Computed values

Crystal & Space group & System & Functional & Remark & Result & measured \\
\hline
Sr$_3$Au$_2$SnPb$_3$ & Cm & - & SOGGA & - & calculated energy gap 0.0 eV & - \\
Ti$_2$VFe & P4/mmm & - & r²SCAN & - & lowest zone-center optical phonon frequency (negative if imaginary) 174.3 1/cm & - \\
B20 chromium monogermanide & - & (001) surface, 7.1 Å thin film & GGA-PBEsol & doubtful & E$_{vac}$ − E$_F$ 4.4 eV & - \\
Pd$_4$Au$_3$In$_2$ & C2/m & (001) surface, 8.3 Å thin film & r²SCAN & - & average nearest-neighbor distance 2.768 Å; geometric slab thickness excluding atomic radii 7.187 Å; closest atom–atom distance 2.759 Å & - \\
magnesium indium selenide & Fd$\bar{3}$m & neutral magnesium-site vacancy, 28-atom supercell, elemental reference states & HSE & doubtful: it includes the strain energy of another functional's geometry & defect formation enthalpy ΔH$_f$ 5.2 eV & - \\
YAgW$_2$O$_8$ & C2/m & neutral tungsten-site vacancy (4-fold site), calculated in a cell of 24 atoms & r²SCAN & doubtful & calculated largest energy gap near the Fermi level 2.112 eV & - \\
Mg$_2$BeRh$_5$B$_2$ & P4/mbm & substitutional gallium on the boron site, 1/8 substitution & optPBE-vdW & - & substitution energy 1.4 eV & - \\
germanium disulfide & P4$_2$/nmc & - & LDA & - & calculated largest energy gap near the Fermi level 0.941 eV; calculated highest occupied to lowest unoccupied eigenvalue gap 0.941 eV & GeS2 (phase not stated): band gap 3.4 eV \\
CsO$_3$Cl & R3m & (11$\bar{2}$0) surface, 6.3 Å thin film & r²SCAN+rVV10 & - & calculated E$_g$^dir 6.002 eV & - \\
Zn4As7P & P1 & - & GGA-PBEsol & - & hole eff. mass (directional harmonic avg.) 0.409 m_e; median ħω of optical transitions 3.508 eV; ΔE$_{mix}$ vs. Pna21 ZnP$_2$ and Pna21 ZnAs$_2$ 7.990 meV atom⁻¹ & - \\
BaRhIrSn$_2$ & P4/nmm & neutral iridium-on-rhodium antisite, calculated in a cell of 30 atoms & optB88-vdW & - & density of states N(E) averaged over approximately E$_F$ ± 0.4 eV 0.660 states/eV per atom & - \\
RbLi2YCl6 & R-3 & neutral Y vacancy, 40-atom supercell, referenced to the pure elements & MACE-MPA-0 (machine-learned potential) & - & defect formation enthalpy ΔH$_f$ 12.1 eV & - \\
GaAl2PSb2 & P3m1 & Mg substituting for Al (next to 4 Sb), 1 in 18 & BLYP & doubtful: it includes the strain energy of another functional's geometry & substitution energy 0.6 eV & - \\
orthorhombic I$_{3}$K$_{2}$Rb & Immm & - & HSE & - & cell length a 5.118 Å; unit-cell parameter b 7.261 Å; cell parameter along the c axis 15.38 Å; density 3.164 g/cm3; average nearest-neighbor distance 3.582 Å; closest atom–atom distance 3.561 Å & - \\
TiPd$_3$ & I4/mmm & (100) surface, 3.9 Å thin film & HSEsol & - & E$_{vac}$ − E$_F$ 4.7 eV & - \\
Zr$_4$Au$_4$Al$_3$Ga & P$\bar{4}$3m & - & DD-r²SCANH & - & calculated energy gap 1.0 eV & - \\